Computed values

Task: estimate the GGA-PBEsol result for the (11-20) surface of NiCo2Si6 (P-3m1) (7.5 Å film).
Answer: density of states within about 0.2 eV of the Fermi level 0.543 states/eV per atom

Q: What does GGA-PBE give for a (110)-oriented surface of tetra-auricupride (AuCu) (slab thickness = 16.0 Å)?
A: The density of states within about 0.2 eV of the Fermi level is 0.325 states/eV per atom.